Calculated properties

wurtzite-stannite copper zinc germanium sulfide (space group Pmn2_1, #31) | r²SCAN | ΔE for the lowest-energy site swap of two unlike atoms 0.19 eV